The (211) surface plane of Ba2PbTiO6 (Fm-3m, #225) was studied in DFT-r2SCAN, where its surface formation energy equals 0.93 J/m².